{"compound": "La-Rh compound La₂Rh", "system": "(112̄0)-oriented film, approximately 8 Å thick", "method": "optB88-vdW", "density of states within about 0.2 eV of the Fermi level [states/eV per atom]": 1.206}
{"compound": "lutetium copper arsenide (LuCuAs₂)", "space_group": "P4/nmm, no. 129", "system": "(1 0 0) facet, 5.7 Å thick film", "method": "HSE", "density of states within about 0.2 eV of the Fermi level [states/eV per atom]": 0.290}